The V(O)-V(O) complex in cubic Sc2O3 (charge state 0) was studied in r²SCAN (remark: such values missed their lab check), where its initial-state ΔBE(O 1s) vs. defect-free crystal (single atom at r = 3.0 Å from defect center) equals -0.01 eV, its initial-state O 1s core-level shift (CLS) in binding energy vs. pristine bulk, mean over 2 atoms 3.2 Å from the defect centre equals 0.13 eV, its initial-state O 1s core-level shift (CLS) in binding energy vs. pristine bulk, mean over 2 atoms 3.3 Å from the defect centre equals 0.08 eV, its initial-state O 1s core-level shift (CLS) in binding energy vs. pristine bulk, mean over 2 atoms 3.9 Å from the defect centre equals 0.03 eV and its initial-state O 1s core-level shift (CLS) in binding energy vs. pristine bulk, mean over 2 atoms 4.0 Å from the defect centre equals 0.05 eV.